A substitutional Se impurity at the S site (site 4 of 7) in trigonal Hf3ZrS7Te (P3m1) (1 in 28) was studied in r2SCAN+D3(BJ), where its a-axis lattice constant equals 3.674 Å, its average distance from the dopant site to its 3 nearest neighbors equals 2.670 Å and its change in average atomic volume equals 0.434 %.

the (001) monoclinic CuZrF6 surface (C2/m) (8.3 Å film) was studied in r2SCAN+D3(BJ)-ATM, where its magnetization M equals 0.1 μ_B/atom.

cubic Mo4CoGaS8 (F-43m) was studied in TASK, where its magnetization M equals 0.1 μ_B/atom.

Within HISS, Sr2ZnPAs (Cmc21) is found to have a calculated minimum direct band gap of 1.540 eV.

A neutral N monovacancy in orthorhombic HfZr2N (Immm) (36-atom cell) was studied in SG4, where its density of states within about 0.4 eV of the Fermi energy equals 0.699 states/eV per atom.

triclinic Ni8PtSi3 (P-1) (middle pair) was studied in r²SCAN (remark: doubtful: the cells may differ in a second way, such as a distortion that only some of them made, so their differences needn't come from the stated change), where its pair interaction energy E_int (negative values indicate attraction) equals -0.387 eV.

Within HSE, Fe substituting for Au in AuAl (Pnma) (6.25% Fe) is found to have a density of states within about 0.4 eV of the Fermi energy of 0.210 states/eV per atom, a spin polarisation near the Fermi level of -4.70 % and a max. atomic spin moment m_s of 2.439 μ_B.

trigonal Ga2BP3 (P3m1) was studied in DD-r2SCANH, where its calculated widest gap in the density of states around E_F equals 1.658 eV and its calculated energy gap between occupied and unoccupied states equals 1.658 eV.